First-principles data

| Compound | Symmetry | Case | Functional | Remark | Result |
|---|---|---|---|---|---|
| B2 TiCo | - | - | v2-sregTM | - | mean density of states in a window of roughly ±0.4 eV centred on EF 0.761 states/eV per atom; electron spin polarization in an energy window around EF 62.37 %; largest local spin magnetic moment μ_spin 1.144 μB |
| rutile-type ruthenia | - | F_O, substituted fraction x = 1/16 | DFT-r2SCAN | - | a-axis length 4.497 angstrom; lattice parameter c 3.124 angstrom; mean dopant-site bond length (CN = 3) 2.090 angstrom; lattice volume change on a per-atom basis 1.007 % |
| NiHfAs₂ | - | (100)-oriented slab, ~10 Å thick, indexed on the ordered crystal's axes, outermost As replaced by Bi | DFT-PBEsol | - | mean nearest-neighbor separation 2.555 angstrom; separation of the outermost nuclei along the surface normal 9.216 angstrom; distance from a substituent to the closest unsubstituted atom of the slab 2.522 angstrom |
| hexagonal NbW₄CrN₆ | P6̄m2, #187 | - | DFT-r2SCAN | not the ground state | mean density of states in a window of roughly ±0.4 eV centred on EF 0.447 states/eV per atom; electron spin polarization in an energy window around EF 3.97 %; largest local spin magnetic moment μ_spin 3.029 μB |
| Mg5GaSn | P4/mmm | Al substituting for Ga, 1 in 8 | DFT (LDA) | doubtful | mean density of states in a window of roughly ±0.4 eV centred on EF 0.284 states/eV per atom |
| orthorhombic TaW₃Se₈ | Imm2, #44 | - | r²SCAN+SOC | - | mean density of states in a window of roughly ±0.4 eV centred on EF 0.248 states/eV per atom |
| fluorite-type PtSn2 | Fm-3m | Ni substituting for Pt, 1 in 8 | DFT-r2SCAN | - | substitutional energy 1.02 eV |
| monoclinic PbGeAs₄Te₈ | Cm, #8 | - | r²SCAN+rVV10 | - | mixing enthalpy with respect to R3m GeAs₂Te₄ and R3m PbAs₂Te₄ -0.062 meV atom⁻¹ |